First-principles data

formula	case	theory	remark	distance from the attacked Ge to the leaving S [Å]	distance from the attacked Ge to the molecule's O [Å]	distance from the molecule's O to the transferred H [Å]	distance from the leaving S to the transferred H [Å]
a-GeS₂	reaction Ge-S + H2O → Ge-OH + H-S of one molecule with one Ge-S bond, product of attack on a representative 2.22 Å Ge–S bond, attacked Ge initially coordinated by 4 S, leaving S by 2 Ge at 100° to that bond	r2SCAN+rVV10	a learned potential made the glass	3.93	1.79	1.60	1.38